First-principles data

r2SCAN gives the (0001) surface of RuBa3N3 (P6_3/m, no. 176) (10.9 Å thin film) an E_vac − E_VBM of 2.29 eV.

HISS predicts that the (010) surface of ordered AlAs0.5Sb0.5 (Pmc2_1, no. 26) (14.4 Å thin film) has an E_vac − E_VBM of 5.43 eV.

LDA gives the (110) surface of niobium nitride (I4_1md, no. 109) (5.1 Å thin film) an E_vac − E_VBM of 3.34 eV.

PBEsol predicts that the (11-20) surface of InScS2 (P6_3/mmc, no. 194) (3.7 Å thin film) has an E_vac − E_VBM of 5.39 eV.

MS0 predicts that the (001) surface of AuCsSe2S (C2/c, no. 15) (10.6 Å thin film) has an E_vac − E_VBM of 5.10 eV.

HSE06 predicts that a film, in (100) orientation, of Rb2PBr5 (≈12-Å-thick layer with the outermost Br substituted by Cl, indices in the ordered crystal's lattice basis) has an E_vac − E_VBM of 6.05 eV.

HSE12 gives the (100) surface of Mg2MnSe3 (Imm2) (4.2 Å film) (remark: not the ground state) an E_vac − E_VBM of 6.72 eV.

r2SCAN+rVV10 gives the (010) surface of MgCd4Se2Te3 (Cm) (8.9 Å film) an E_vac − E_VBM of 5.84 eV.

LDA gives the (010) surface of CdHg3ZnSe5 (Imm2) (8.5 Å film) an E_vac − E_VBM of 5.48 eV.

r2SCAN gives a (100) film of InAl2P2As (about 8 Å thick (on the ordered crystal's own axes), with N for the outermost As) an E_vac − E_VBM of 5.43 eV.

MS-PBEl gives the (11-20) surface of ordered Mg0.4Cd0.6S0.8Se0.2 (R3m, no. 160) (6.2 Å thin film) an E_vac − E_VBM of 5.92 eV.

SCAN predicts that the (101) surface of zinc silicate (I-42m, no. 121) (12.1 Å thin film) has an E_vac − E_VBM of 7.39 eV.